DFT results

Sr₂LaTaO₆ [C2/m] (-1% (001) biaxial strain) was studied in HSE06, where its longest La–X distance (X = first-shell neighbor) equals 2.401 Å and its lattice strain Δd/d_0 of the (001) planes equals 0.994 %.

La2Ni2O5 [C2/c] (at 2 GPa) was studied in r2SCAN, where its longest La–X distance (X = first-shell neighbor) equals 2.998 Å and its volume change equals -1.433 %.

Within r2SCAN, BaLaCuS₂Se [Cmcm] (+1.5% (100) biaxial strain) is found to have a longest La–X distance (X = first-shell neighbor) of 3.015 Å and a lattice strain Δd/d_0 of the (100) planes of -0.658 %.

Within r2SCAN, La2Pd2Ag [Cmmm] is found to have a longest La–X distance (X = first-shell neighbor) of 3.476 Å.

BaLa₂O₄ [Cmcm] (uniaxial strain ε = +1.5% along [100]) was studied in r2SCAN, where its longest La–X distance (X = first-shell neighbor) equals 2.577 Å and its mean strain normal to the load axis equals -0.362 %.

La₄FeCuCo₂Ge₈ [Cm] (-4.5% (001) biaxial strain) was studied in r2SCAN, where its longest La–X distance (X = first-shell neighbor) equals 3.825 Å and its lattice strain Δd/d_0 of the (001) planes equals 3.692 %.

LaNi [Cmcm] (+2% (001) biaxial strain) was studied in r2SCAN, where its longest La–X distance (X = first-shell neighbor) equals 3.328 Å and its lattice strain Δd/d_0 of the (001) planes equals -2.521 %.

Within r2SCAN, La6GeTe3S2 [C2/m] (+1.2% uniaxial strain along [010]) is found to have a longest La–X distance (X = first-shell neighbor) of 3.290 Å and a mean strain normal to the load axis of -0.367 %.

La₂FeRhGe₄ [Amm2] was studied in r2SCAN, where its longest La–X distance (X = first-shell neighbor) equals 3.719 Å.

Within r2SCAN, La₄AgS₇ [C2/m] (-1.2% (010) biaxial strain) is found to have a longest La–X distance (X = first-shell neighbor) of 3.441 Å and a lattice strain Δd/d_0 of the (010) planes of 0.995 %.

Within r2SCAN, La₄IrSeS₂ [P2/m] (uniaxial strain ε = -1.2% along [001]) is found to have a longest La–X distance (X = first-shell neighbor) of 3.096 Å and a mean strain normal to the load axis of 0.353 %.

Ba₂LaTaO₆ [C2/m] (uniaxial strain ε = +0.5% along [100]) was studied in r2SCAN, where its longest La–X distance (X = first-shell neighbor) equals 2.397 Å and its mean strain normal to the load axis equals -0.146 %.

La2NiSb [Pnma] (-1% uniaxial strain along [001]) was studied in r2SCAN, where its longest La–X distance (X = first-shell neighbor) equals 3.003 Å and its mean strain normal to the load axis equals 0.288 %.